Cs2Ca2H2ClF3 [#69] / HSE (remark: doubtful: the cell and its end members may not have kept one structure) / ΔH_mix relative to CsCaHF2 (P4/mmm) and CsCaHCl2 (P4/mmm) 33.63 meV atom⁻¹
Y3IrAl3SnGe [#143], neutral Al vacancy (V_{Al}), relative to the pure elements, supercell of 27 atoms / rev-vdW-DF2 (remark: doubtful: it includes the strain energy of another functional's geometry) / ΔEf 1.9 eV
Ti2TlInSn2 [Pm] / r²SCAN-L / density of states N(E) averaged over approximately EF ± 0.4 eV 0.593 states/eV per atom
Fe2AlSi [P4/mmm], Mn substituting for Fe, 1 in 16 / SOGGA (remark: doubtful: it includes the strain energy of another functional's geometry) / substitution energy E_sub 0.4 eV
KRhTe2 [#160], Mn at the Rh position (Mn_{Rh}), 1 in every 7 substituted / PET-OMat-S (machine-learned potential) / substitution energy E_sub 0.6 eV
body-centered tetragonal tin(101) [#139], slab thickness = 7.7 Å / MVS / vacuum work function 4.0 eV; vs expt.: Sn (phase not stated): work function 4.42 eV (polycrystal, less well substantiated, contact potential difference)
Sn2PtS6 [R-3] / HSE06+D3 / volume per atom 22 Å3/atom
Y5CS5(100) [#12], slab thickness = 11.5 Å / HSE12 / vacuum work function 3.0 eV
Sc5Co2Ag [#69], Cd at the Ag position (Cd_{Ag}), 1 in every 4 substituted / DFT-LDA / density of states N(E) averaged over approximately EF ± 0.4 eV 1.057 states/eV per atom
Ag2CuSnS4 [#82] / GGA-PBEsol / density of states N(E) averaged over approximately EF ± 0.4 eV 0.525 states/eV per atom
Hf3GaC2 [#194], neutral antisite Ga on the Hf sublattice (Ga_{Hf}) (6-fold site), 36-atom supercell / GGA-PBEsol / density of states N(E) averaged over approximately EF ± 0.4 eV 0.252 states/eV per atom
VNbO4 [#60] / GGA-PBEsol / formation energy per atom -2.6 eV per atom